First-principles data

crystal; system; theory; remark; ground-state QTAIM charge of Ti [e]
fluorinated m-HfO₂(001) with 7.6 bridging F/nm²; Ti atom (bonded to 4 Cl, and to O of the surface) of intact adsorbed TiCl4, θ = 0.95 nm⁻²; r²SCAN on r²SCAN+rVV10 geometries; "one of several forms of this termination; the surface is metastable, as it has a lower form"; 2.09
(0001)-oriented hexagonal La₂O₃ with a hydroxylated surface carrying 10.0 OH sites per nm²; "Ti atom (in C4H12N2Ti; bonded to 2 N, and to 2 O of the surface) of the adsorbed product of the step O-H* + O-Ti(NMe2)3* → (O)2Ti(NMe2)2* + HNMe2 (earlier: Ti(NMe2)4 binds at O-H and loses NMe2 as HNMe2), θ = 0.83 nm⁻²"; r²SCAN on r²SCAN+rVV10 geometries; "one of several forms of this termination; the surface is metastable, as it has a lower form; the product may have lower forms"; 2.08